Simulation summary

formula	space group	case	theory	remark	result
an extra Sb atom in organosilicate glass (SiCOH) with CH2 as a quarter of its bridges	-	charge -1, Fermi level at mid-gap, mean over cells' lowest sites	r2SCAN+rVV10 on r2SCAN geometries	not checked against measurements; the glass is a bond-switching model	dissolution energy relative to bulk Sb 3.25 eV; insertion energy relative to an isolated Sb atom 0.46 eV
gas-phase DEA channel InF3(thf) + e⁻ → F⁻ + InF2(thf)	-	thf: tetrahydrofuran	PBE0-D3(BJ)//ωB97X-D3(BJ)	not checked against measurements	0 K thermochemical limit for the reaction 1.35 eV
amorphous InGaZnO4	-	O atom (bonded to 2 In and 1 Ga; 3.59 Å from the defect) at interstitial H (charge -1; as a hydroxyl; nearest metals Zn at 2.3 Å, Zn at 2.5 Å, Ga at 2.6 Å, Zn at 2.6 Å and Ga at 2.7 Å)	LAK on r2SCAN geometries	such values missed their lab check; a learned potential made the glass; metals trap two of the electrons, and in HSE06 such forms are almost never as stable as charge +1	¹⁷O C_Q 4.76 MHz
Hf2Ge (hafnium germanide)	I4/mcm	r2SCAN structure	LAK + Boltzmann transport with a constant relaxation time	the same calculation in r2SCAN missed its lab check on Hall coefficients for a constant mean free path; so anisotropic that a polycrystal's value can lie far from the mean	ordinary Hall coefficient R0 at 295 K in a weak field parallel to a (negative for electron-like carriers) 2.71 ×10⁻¹⁰ m³/C; ordinary Hall resistivity per unit field ρH/B at 295 K for weak B along c (negative for electron-like conduction) 21.5 ×10⁻¹⁰ m³/C; direction-averaged initial slope dρ_H/dB of the ordinary Hall resistivity at 295 K (negative if electron-like) 8.99 ×10⁻¹⁰ m³/C
clean ruthenium (0001) surface	-	reaction C4H10O3P* + H2O → BuPO3H2 + OH* at a full inhibitor layer of butylphosphonic acid (bound by BuPO3H2 → PC4H10O3* + ½ H2; 5.7 per nm²), 1.57 nm² cell	optB88-vdW//r2SCAN+rVV10	r2SCAN+rVV10 missed its lab check on layers' densities and losses; other bonds change too	ΔE, separated reactants → adsorbed products 0.86 eV; reaction energy between isolated reactants and isolated products 1.43 eV; E_des of the gaseous product 0.57 eV
transition state for diffusion of O into the Ru/Si-terminated CsCl-type RuSi(110) surface	-	1.4 O atoms/nm², between its most stable site on the surface and that up to 2.15 Å deep	rev-vdW-DF2	-	O vibrational frequency (lower of two transverse modes, frozen lattice) 464 cm^-1; wavenumber ν̃ of the higher of two localised O modes across the path in a static lattice 554 cm^-1
a-HfO2 with 6.7 F/nm²	-	reaction BuSH → SBu* + H* (by S-H scission; BuSH = butanethiol), 1.19 nm² cell, gas at 10 Pa	transition-state theory on rev-vdW-DF2//r2SCAN+rVV10	this method missed its lab check on sticking probabilities; includes a rearrangement of the surface; one patch of a glass that a learned potential made; the product can fall back, so it assumes a further step that takes 1 s; the slab has a lower form; with estimated vibrations	base-10 logarithm of the per-site net rate in s⁻¹ at 150 °C, assuming no competing reactions -11.6; base-10 logarithm of the per-site net rate in s⁻¹ at 250 °C, assuming no competing reactions -12.1; base-10 logarithm of the per-site net rate in s⁻¹ at 350 °C, assuming no competing reactions -12.4; base-10 logarithm of the per-site net rate in s⁻¹ at 450 °C, assuming no competing reactions -12.7
α-cristobalite SiO2(101) surface with 4.9 single silanols/nm²	-	etch step (*O)3Ti(OH) + HF(g) + H2O(g) → (*O)3TiF + H2O(g) + H2O(g) (HF replacing OH, with H2O as the proton's relay; Ti in place of the reacting Si atom), 1.63 nm² cell	rev-vdW-DF2//r2SCAN+rVV10	not checked against measurements	ΔE_rxn with reactants and products at infinite separation -0.39 eV; reaction energy from separated reactants to adsorbed products -1.68 eV; energy change on desorption of both gaseous product molecules 1.29 eV
amorphous multicomponent oxide with In, Ga and Zn cations in a mole ratio of 1:4:1	-	O atom (bonded to 3 Ga; 2.77 Å from the defect) at an O vacancy holding one H (charge +1; as H on metal; the missing O was bonded to 1 In and 2 Ga; nearest metals Ga at 1.9 Å, In at 2.5 Å, Ga at 2.9 Å, Ga at 2.9 Å and Ga at 3.3 Å)	LAK on r2SCAN geometries	such values missed their lab check; a learned potential made the glass	¹⁷O C_Q 5.13 MHz
TiBr4* → TiBr3* + Br* on the Al-terminated Al3Ti(110) surface	-	-	RPBE//rev-vdW-DF2	no saddle was found on the path	energy of the highest point on the proposed path relative to the gas-phase reactant -0.80 eV
CH3N(CH)CH3* dissociation to CH3N(C)CH3* + H* at the (110) surface of tungsten	-	-	rev-vdW-DF2	not checked against measurements	reaction energy at infinite separation of the adsorbed species -0.59 eV
intermediate in the aqueous cleavage of the Zn-O bond of Zn(OH)(H2O)2-OIn(OH)2(H2O) (a cluster model of an oxide of In, Ga, Zn or Sn, such as IGZO or ITO) by HF	-	3 further explicit waters, etchant at 1 mol/L, a path on which the metal first binds the new group; at this point: with the bond whole and a new group other than water on the metal	B3LYP-D4/C-PCM	-	Zn-O bond distance (bond to the leaving group) 2.001 Å; Zn–F distance to the incoming group 1.917 Å; angle subtended at the central atom by the added group and the leaving group 112 deg
am-Ga2O3	-	Ga atom (neighbours O at 1.86, 1.89, 1.93, 1.96 and 2.00 Å; nearest metal Ga at 2.86 Å; 3.91 Å from the defect) at interstitial H (charge +1; as a hydroxyl; nearest metals Ga at 2.2 Å, Ga at 2.3 Å, Ga at 2.6 Å, Ga at 2.9 Å and Ga at 2.9 Å)	HSE06 on r2SCAN geometries	such values missed their lab check; a learned potential made the glass; includes a lasting rearrangement of the glass	⁷¹Ga quadrupole coupling constant (C_Q) -21.6 MHz; asymmetry parameter η of the electric field gradient tensor 0.76
third intermediate in the aqueous cleavage of the Si-N bond of Si(NHSiH3)(OSiH3)(OH)-NHSiH3 (a cluster model of silicon oxynitride) by acid hydrolysis with H3O⁺	-	3 further explicit waters, etchant at 1 mol/L, associative path; at this point: adduct	B3LYP-D4/C-PCM	-	Si-N bond distance (bond to the leaving group) 1.994 Å
cubic diamond (C)	-	H-Al pair (H_i–Al_C), in its lowest form at each charge	r2SCAN meta-GGA	-	lowest eigenvalue of the elastic dipole tensor in charge state 0 (positive for lattice expansion) 24.8 eV; intermediate eigenvalue of the elastic dipole tensor in charge state 0 (positive for lattice expansion) 39.3 eV; largest eigenvalue of the defect force-dipole tensor at charge 0 (positive when the defect expands the lattice) 41.0 eV
Si2H6_ads + Br_ads → SiH3SiH2_ads + HBr_ads on the Si termination of hexagonal MoSi2(10-11)	-	-	harmonic transition-state theory on r2SCAN+rVV10//rev-vdW-DF2	the same calculation in rev-vdW-DF2 missed its lab check on barriers; a bond is so stretched that an adsorbate may be little more than its pieces	common logarithm of the rate constant of the back reaction in s⁻¹ per site, at 300 °C and unit coverages 2.5
Cu2O(100) with 5.6 bridging OH per nm² (a model of copper's native oxide)	-	TiCl4 adsorbed, 1.43 nm² cell, gas at 10 Pa	transition-state theory on optB88-vdW//r2SCAN+rVV10	not checked against measurements; includes a rearrangement of the surface	log10 of the fractional coverage of physisorbed or chemisorbed intact molecules in equilibrium with the gas at 250 °C, not counting reactions -2.7
loss of NCO⁺ from gaseous LaCl2(NCO)⁺ to leave neutral LaCl2	-	-	ωB97M-V//ωB97X-D3(BJ)	not checked against measurements	0 K dissociation energy 7.08 eV
Cu	Fm-3m	Co on Cu's site next to a vacancy of Cu, in the lowest form on its migration path	DFT (PBEsol)	a rival form or path lies close; this method missed its lab check	P_min, lowest principal value of the elastic dipole tensor Pij (P > 0 for expansion) -5.5 eV; P2, elastic dipole tensor eigenvalue with P1 ≤ P2 ≤ P3 (positive for expansion) -5.5 eV; largest principal value of the elastic dipole tensor (positive for lattice expansion) -5.3 eV
aqueous [MoO3F2(H2O)]²⁻	-	distorted octahedral, singlet	B3LYP-D4/C-PCM with no outer waters	-	bond distance between Mo and F 2.068 Å; shortest bond length from Mo to oxo 1.743 Å; longest bond length from Mo to oxo 1.756 Å; molybdenum–water bond length 2.530 Å
Mo-doped ZnO (P63mc, 6.25% of Zn sites substituted, 2.6×10²¹ cm⁻³)	-	periodic array of neutral dopants, at the undoped r2SCAN lattice, no spin-orbit coupling	HSE06 on r2SCAN geometries	not checked against measurements; its carriers are neither clearly free nor bound	calculated mean energy of the in-gap dopant band (majority spin, VBM = 0) 1.55 eV; calculated energy of the in-gap impurity band bottom in the majority-spin channel with respect to the valence band edge 1.47 eV; calculated majority-spin in-gap impurity band maximum above the valence band edge 1.64 eV; electron occupancy of the in-gap impurity band in the majority-spin channel 100 %; Mo character of the majority-spin in-gap impurity band 74 %; in-gap IB weight on the NN atoms of Mo (majority spin, ↑) 17 %
*H2O + *Cl → *HCl + *OH on Mo(110)	-	-	harmonic transition-state theory on optB88-vdW//rev-vdW-DF2	the same calculation in rev-vdW-DF2 missed its lab check on barriers; the saddle is mainly another motion than the bond's breaking	200 °C forward rate constant per site at unit coverages, log10(k/s⁻¹) -0.3; 300 °C forward rate constant per site at unit coverages, log10(k/s⁻¹) 2.0; 400 °C forward rate constant per site at unit coverages, log10(k/s⁻¹) 3.5; common logarithm of the rate constant of the back reaction in s⁻¹ per site, at 300 °C and unit coverages 9.6
vapor-phase elimination of atomic H from SiH2 to give SiH	-	-	B2GP-PLYP-D3(BJ)//ωB97X-D3(BJ)	not checked against measurements	ΔE_diss(0 K) 3.14 eV
1T-HfS2 monolayer, free-standing, with one top-side S point vacancy and one Ir atom	-	at the transition state for passing through	r2SCAN+rVV10	-	out-of-plane position relative to the sheet center plane 0.17 Å; Ir Bader charge -0.83 e; site-projected moment of Ir (Hirshfeld scheme) 0.54 Bohr magnetons; M_tot 1 Bohr magnetons; shortest iridium–sulfur distance 2.43 Å; shortest iridium–hafnium distance 2.45 Å
reaction Rh(cod)* → Rh(cyclo[CH2CH2CHCHCH2CHCHCH])* + H* on Rh(111) precovered with 4.0 N per nm²	-	1.01 nm² cell, cod: 1,5-cyclooctadiene	optB88-vdW//rev-vdW-DF2	the same calculation in rev-vdW-DF2 missed its lab check on clean surfaces' barriers; the barrier may be too low, as DFT didn't follow the whole path	ETS − EIS, with the adsorbed reactant as initial state 1.18 eV; transition-state energy relative to the separately adsorbed products 0.56 eV; transition-state destabilisation relative to the clean surface, both energies referenced to the gas (positive = less stable) -0.18 eV
amorphous Al2O3 with 7.2 OH per 100 Å² of surface	-	reaction O-H* + BCl3 → O-BCl2* + HCl, 1.11 nm² cell	ωB97M-V//r2SCAN+rVV10	not checked against measurements; one patch of a glass that a learned potential made; the slab has a lower form	net reaction energy with reactants and products at infinite separation and the surface annealed -1.33 eV
a-Si3N4 surface bearing 4.3 NH2 groups and 4.3 NH groups per nm²	-	reaction [C4H7O2]* + Hf(NMe2)4 → NMe2* + [C4H7O2]Hf(NMe2)3 (Hf(NMe2)4 = tetrakis(dimethylamido)hafnium) at a full inhibitor layer of butanoic acid (bound by nPrCOOH + NH2* → C4H7O2* + NH3; 4.3 per nm²), less one molecule per cell,, 1.16 nm² cell, gas at 10 Pa	transition-state theory on optB88-vdW//r2SCAN+rVV10	not checked against measurements; a higher saddle may lie on the way; its edge-sharing tetrahedra may be unusually reactive; one patch of a glass that a learned potential made; the slab has a lower form; with estimated vibrations	log10[k(250 °C)/s⁻¹] for the adsorbed precursor state reacting -19.6
In-Ga-O in the amorphous phase (In:Ga at. ratio 1:1)	-	O atom (bonded to 1 In and 2 Ga; 3.16 Å from the defect) at interstitial H (charge -1; as a hydroxyl; nearest metals In at 2.6 Å, In at 2.7 Å, Ga at 2.8 Å, In at 2.8 Å and In at 3.0 Å)	HSE06 on r2SCAN geometries	such values missed their lab check; a learned potential made the glass; the structure isn't a minimum in HSE06; metals trap two of the electrons, and in HSE06 such forms are almost never as stable as charge +1; includes a lasting rearrangement of the glass	¹⁷O C_Q 4.91 MHz
crystalline ZnF2	P42/mnm	etch reaction ZnF2(s) + HCOOH(g) → ZnF(HCOO)(g) + HF(g)	rev-vdW-DF2//r2SCAN+rVV10	only r2SCAN+rVV10 has a lab check's verdict	net reaction energy per atom removed 2.08 eV
(001)-stacked superlattice of perovskite-structured SrTiO3 and SrHfO3	-	1 and 1 cation planes in turn, stress-free, space group Pc, pseudocubic axes a ≤ b, single domain at 0 K and fixed strain	DFT (PBEsol)	the same calculation in r2SCAN+rVV10 missed its lab check; the cell is polar, so this may be a frozen ferroelectric's response; its symmetry isn't settled; omits the quantum motion that keeps real SrTiO3 non-polar	average static dielectric constant 49.3; total (electronic + ionic) out-of-plane dielectric constant 49.2; total (electronic + ionic) dielectric constant along a 49.3; zero-frequency dielectric constant for E ∥ b 49.3; static permittivity parallel to the c axis 49.1
Hf2Si2O5N2 in non-crystalline form	-	reaction Si-O + H2O → Si-OH + H-O of one molecule with one Si-O bond, at one 1.59 Å bond picked as typical, with the attacked Si bonded to 3 O and 1 N, and the leaving O to 2 Si at an angle of 171° to the bond	rev-vdW-DF2 on r2SCAN+rVV10 geometries	barely checked against measurements; a learned potential made the glass; other bonds change too; probably about 0.2 eV too low, to judge by coupled cluster on molecules; the search is unsure in glasses with a metal; the highest of 2 saddles; includes the molecule's move from another atom, where it may react more easily; the attacked bond doesn't fully break; a higher saddle may lie on the way	activation energy relative to the molecule's lowest-energy state next to the bond 2.67 eV
SiH4 on Si-terminated C54 TiSi2(111) with preadsorbed N(CH3)2 (3.7 nm⁻²)	-	1.36 nm² cell	optB88-vdW//rev-vdW-DF2	a rough estimate, and no saddle	energy barrier for the molecule to penetrate the adlayer, relative to the gas phase 0.10 eV